DFT results

alpha-quartz SiO₂ in P3₂21, pair made of a sulfur-for-oxygen substitution and a tin-for-silicon substitution, charge -1, spin 1/2, about C1 symmetry, nucleus: S with 1 Si at 2.04 Å and 1 Sn at 2.49 Å, part of the defect, 2.49 Å from the atom with the most spin by DD-PBE0 on HSE06 geometries (remark: the isotropic part lacks core polarization) -> isotropic ³³S hyperfine coupling a 44.9 MHz, axial ³³S hyperfine coupling b (A∥ = a + 2b) 31.5 MHz
C in Fd-3m, Ge on C's site next to S on C's site, charge -1, spin 1/2, about Cs symmetry, nucleus: S with 3 C at 1.71 to 1.97 Å and 1 Ge at 1.98 Å, part of the defect, 1.97 Å from the atom with the most spin by DD-PBE0 on HSE06 geometries (remark: the isotropic part lacks core polarization) -> isotropic ³³S hyperfine coupling a 111 MHz, axial ³³S hyperfine coupling b (A∥ = a + 2b) 26.3 MHz
zinc-blende InP, pair made of a sulfur-for-phosphorus substitution and a missing indium atom, charge 0, spin 1, about Cs symmetry, nucleus: S with 3 In at 2.54 to 2.55 Å, part of the defect, 4.33 Å from the atom with the most spin by DD-PBE0 on HSE06 geometries (remark: the ground state is unsure; the isotropic part lacks core polarization) -> isotropic ³³S hyperfine coupling a 0.42 MHz, axial ³³S hyperfine coupling b (A∥ = a + 2b) 0.34 MHz
monoclinic HfO2 in P21/c, S on O's site next to S on O's site, charge +1, spin 1/2, on the O site with 3 Hf at a mean 2.08 Å and the O site with 3 Hf at a mean 2.08 Å, about C1 symmetry, nucleus: S with 4 Hf at 2.40 to 3.08 Å and 1 S at 2.54 Å, part of the defect, 2.54 Å from the atom with the most spin by DD-PBE0 on HSE06 geometries (remark: this charge is never the stable one; the isotropic part lacks core polarization) -> isotropic ³³S hyperfine coupling a 86.4 MHz, axial ³³S hyperfine coupling b (A∥ = a + 2b) 27.9 MHz